DFT results

Compound; Space group; System; Functional; Result
herzenbergite (tin monosulfide); -; indium incorporated on the tin sublattice (In_Sn), x_In = 25%; rev-vdW-DF2; "a-axis length 11.56 Å; cell length b 3.973 Å; unit cell dimension c 4.160 Å; doped-site bond distance d_avg, averaged over the 3 nearest neighbours 2.758 Å"
ordered Ga0.5Al0.5N; R3m, no. 160; zinc incorporated on the gallium sublattice (Zn_Ga), 1 of 7 replaced; DFT-PBE; "a-axis length 3.160 Å; unit cell dimension c 15.59 Å; doped-site bond distance d_avg, averaged over the 4 nearest neighbours 2.024 Å; relative change in volume per atom 0.339 %"